{"compound": "the fourth transition state in the aqueous cleavage of the Mo-O bond of MoO2(OH)-OMoO2OH (a cluster model of MoO3) by acetic acid", "system": "3 further explicit waters, etchant at 1 mol/L, a path on which the metal first binds the new group; at this point: Mo-O breaks", "method": "ωB97M-V/SMD//B3LYP-D4", "IAO net charge q(Mo) of the central atom [e]": 1.90, "partial charge on the leaving oxygen from intrinsic atomic orbital analysis [e]": -0.78}